## Hf$_{3}$Cu$_{4}$Sn$_{2}$ in P$\bar{6}$2m, no. 189
r²SCAN results
electrons per atom (filled shells, Hf 5d): 3.2
band centre from the Fermi level (filled shells, Hf 5d): -2.46 eV
electrons per atom (filled shells, Cu 3d): 9.7
band centre from the Fermi level (filled shells, Cu 3d): -3.41 eV
electrons per atom (filled shells, Sn 5s): 1.3
band centre from the Fermi level (filled shells, Sn 5s): -8.61 eV